an O vacancy near the interface of amorphous Al2O3 on β-Ga2O3(-201), 3.4 Å into the amorphous Al2O3 from interface 2, at a site bonded to 3 Al, Fermi level at the VBM of β-Ga2O3, against O2 molecules; r2SCAN meta-GGA (remark: one site in one model; a nearby site is lower; a lower state of another sort isn't counted; a lower structure may be missing; not checked against measurements); defect formation energy E_f for q = +2 0.35 eV
AlH3Cl adsorbed on Al/Co-terminated CoAl(110); rev-vdW-DF2 (remark: this method missed its lab check); formation energy relative to Al(s), HCl(g) and H2(g) -3.61 eV